Simulation summary

Compound, Case, Functional, Remark, Result
"Si(001) 2×1 surface with the first layer replaced by Ge, without co-adsorbates", "reaction AsH2* → AsH* + H* (decomposition of an adsorbed fragment; the group's H moves to a surface Ge atom that is three or more bonds from its site, and its As atom bonds to a surface Ge atom that is two bonds from its site) at the two atoms of one dimer (Ge-AsH2 and Ge-H), 2.36 nm² supercell", r2SCAN+rVV10, other bonds change too; the saddle covers only part of the step, ZPE contribution to the activation energy -0.10 eV
otherwise H-covered Ge(110), "reaction B2H6(g) → BH3* + BH3(g) (dissociative adsorption) at two bonded surface atoms (bare Ge and bare Ge), 1.36 nm² cell", r2SCAN+rVV10, the saddle covers only part of the step, "ZPE correction to the activation barrier, relative to the adsorbed state -0.07 eV; ΔE_ZPE of the TS with respect to the separated reactants -0.04 eV"
a-SiO2 with 4.1 OH/nm², "reaction O-H* + O-ZrCl3* → (O)2ZrCl2* + HCl (later ligand exchange; following O-H* + ZrCl4 → O-ZrCl3* + HCl; the grafted Zr is bonded to one O and one OH of the surface), 1.45 nm² supercell", r2SCAN+rVV10, one patch of a glass that a learned potential made; the saddle may be that of another motion, ZPE contribution to the activation energy -0.12 eV
clean α-Al2O3(0001) surface, "etch step *OH + *OH → *O + H2O(g) (H2O forming from OH and a neighbouring OH; once the site has reacted with 2 HBr), cell area 1.37 nm²", r2SCAN+rVV10, the initial surface may have a lower form, zero-point correction to the activation barrier -0.05 eV; zero-point correction to the reaction energy (to the separated products) -0.15 eV
"Si(100)(2×1)-Cl, one Cl atop each dimer atom", "etch step (*Ge)2SiCl2 → the surface without it + SiCl2(g) (SiCl2 leaving; once the site has reacted with 1 Cl2; Ge in place of two of the site's Si neighbours), 1.18 nm² supercell", r2SCAN+rVV10, includes the strain of a crowded layer, zero-point-energy contribution to the activation barrier -0.06 eV; ΔZPE of reaction with the products at infinite separation -0.09 eV
otherwise clean GaN(10-10), "reaction SiH3* + H* → SiH2* + H2(g) (elimination from an adsorbed fragment; the group's H leaves with the other site's H) at two bonded surface atoms (Ga-H and N-SiH3), 1.32 nm² cell", r2SCAN+rVV10, -, ZPE contribution to the activation energy -0.09 eV; ΔZPE of reaction (to separated products) -0.19 eV
amorphous Si3N4 slab bearing 4.3 NH2 and 4.3 NH per square nanometer of surface, "etch step (*N)3SiF + HF(g) → (*N)2SiF2 + *NH (HF breaking the Si-N back bond), 1.16 nm² slab cell, reaction at the Si with starting bonds of 1.60 Å to F and 1.73, 1.76 and 1.78 Å to N, of which the 1.78 Å one is cleaved", r2SCAN+rVV10, "one patch of a glass that a learned potential made; one site of one small amorphous model; the surface is metastable, as it has a lower form", zero-point energy correction to the barrier relative to the adsorbed reactant -0.07 eV; ΔE_ZPE of the transition state vs. separated reactants 0.00 eV; zero-point energy term in the adsorption energy of the pre-reaction complex 0.07 eV
Cl-terminated Si(001)-(2×1) with one subsurface P atom directly below the reaction site, "reaction SiCl2(g) + Cl* → SiCl3* (insertion in a surface bond) at a surface Si atom, 2.36 nm² supercell", r2SCAN+rVV10, -, ΔZPE‡ from the initial state of the path 0.01 eV; ΔE_ZPE of the TS with respect to the separated reactants 0.02 eV; ZPE shift of the initial-state adsorption energy (before reaction) 0.04 eV; change in the product's energy relative to the separated reactants on including ZPE 0.06 eV
"H-covered (0001) surface of the 4H polytype of SiC, with bilayer steps", "reaction CH3(g) + H* → CH4(g) (abstraction by a radical) at a surface C atom at a step's edge, 2.62 nm² supercell", r2SCAN+rVV10, -, "ZPE correction to the activation barrier, relative to the adsorbed state -0.05 eV; ΔE_ZPE of the TS with respect to the separated reactants -0.01 eV; ZPE shift of the initial-state adsorption energy (before reaction) 0.04 eV; change in the reaction energy on including ZPE, for separated reactants going to separated products 0.10 eV"
hydroxylated monoclinic HfO2(-111) with 2.3 terminal and 2.3 bridging OH/nm², "reaction O-H* + Ta(NtBu)(NEt2)3 → O-Ta(NtBu)(NEt2)2* + HNEt2 (first ligand exchange), 1.31 nm² supercell", r2SCAN+rVV10, -, "ZPE correction to the activation barrier, relative to the adsorbed state -0.08 eV; ΔE_ZPE of the TS with respect to the separated reactants -0.08 eV; ZPE shift of the initial-state adsorption energy (before reaction) 0.01 eV; change in the reaction energy on including ZPE, for separated reactants going to separated products 0.00 eV"
HfF4(100) plus one HfF4 unit, "ligand transfer F* + Si(CH3)4 → CH3* + SiF(CH3)3, which hands CH3 to the added Hf atom (originally bonded to 6 F), 1.52 nm² supercell", r2SCAN+rVV10, -, "ZPE correction to the activation energy from the adsorbed state -0.04 eV; ZPVE correction to the saddle-point energy relative to isolated reactants -0.01 eV; zero-point energy change upon adsorption prior to reaction 0.04 eV; zero-point correction to ΔEr, non-interacting reactants to non-interacting products -0.04 eV"
clean Si(001)-2x1 with its in-plane lattice constant changed by −1.5%, "reaction Sb (second layer) + Si (top layer) → Sb (top layer) + Si (second layer) (direct exchange between the top two layers; the two bonded atoms swap places directly, with no adatom or vacancy to help), 2.29 nm² supercell", r2SCAN+rVV10, -, ZPE contribution to the activation energy -0.03 eV; ΔE_ZPE of the reaction 0.01 eV